Formula; Space group; Functional; Remark; Result
La3Rh4Bi2Sb2; P-3m1; r2SCAN meta-GGA; -; heat of formation -0.8 eV per atom
KAgPaTe₃; No. 63; r²SCAN+rVV10; -; electron effective mass m* 5.70 m0
LiSrNiF₆; No. 163; r²SCAN+U; -; effective mass of holes in the a–b plane 11 m0
Hg; No. 191; r2SCAN meta-GGA; -; resistivity–mean free path product along the worst axis 41.2 ×10⁻¹⁶ Ω m²
Ti₆ON; No. 163; r2SCAN meta-GGA; metallic, and in good metals electrons carry most of the heat; "bulk modulus divided by modulus of rigidity 1.61; longitudinal elastic wave velocity (v_l) 7.89 km/s; transverse wave speed c_T 4.60 km/s; average sound velocity 5.10 km/s; Debye temperature T_D 636 K; lower limit of lattice thermal conductivity 1.7 W/(m·K)"
ScCoPdAl; No. 216; r2SCAN meta-GGA; -; cell volume per atom 15 Å^3/atom
C₁₇H₁₆INO₂; No. 4; r²SCAN+rVV10; -; "number of electrons in occupied 2p states per C atom 2.8; occupied C 2p band centre relative to the VBM -4.97 eV; number of electrons in occupied 1s states per H atom 0.7; occupied H 1s band centre relative to the VBM -5.91 eV; number of electrons in occupied 2p states per O atom 4.5; occupied O 2p band centre relative to the VBM -4.18 eV"
LaAu₅S₄; No. 2; r2SCAN meta-GGA; -; cell volume per atom 24 Å^3/atom
ZrReSi; No. 189; r2SCAN meta-GGA; -; "CIE 1976 lightness 78; CIELAB a* (+ red, − green) -1; yellowness (b*) -1; chroma C* 1"
Y₂Ta₄Zn₃C₃; No. 15; r2SCAN meta-GGA; -; resistivity–mean free path product along the worst axis 35.9 ×10⁻¹⁶ Ω m²
CsCoScCl₆; No. 5; r²SCAN+U+rVV10; -; "depth of the opposite-spin VBM below the overall VBM 0.07 eV; opposite-spin conduction band edge above the CBM 0.62 eV"
C₁₄H₁₂O₄S; No. 9; r²SCAN+rVV10; -; "mean atoms-in-molecules (AIM) basin volume for C 10.4 Å3; mean atoms-in-molecules (AIM) basin volume for H 6.3 Å3; mean atoms-in-molecules (AIM) basin volume for O 16.5 Å3; mean atoms-in-molecules (AIM) basin volume for S 5.6 Å3"
CsSb(PO₄)₂; No. 148; r2SCAN meta-GGA; -; "m_e* (∥ ab) 0.98 m0; electron effective mass m_e* along the c direction 1.9 m0"
Ba₂Ag₂In; No. 127; r2SCAN meta-GGA; -; "orbital-resolved DOS at E_F for Ba 5d (eV⁻¹ per Ba atom) 0.79; orbital-resolved DOS at E_F for Ag 4d (eV⁻¹ per Ag atom) 0.035; orbital-resolved DOS at E_F for In 5s (eV⁻¹ per In atom) 0.045; orbital-resolved DOS at E_F for In 5p (eV⁻¹ per In atom) 1.39"
La₂Ru₂Ge₂C; No. 12; r2SCAN meta-GGA; -; mean imaginary part of the interband dielectric function from 800 to 2500 nm 24
Sc₆VBi₂; No. 189; r2SCAN meta-GGA; -; magnetization M 0.0 Bohr magnetons per atom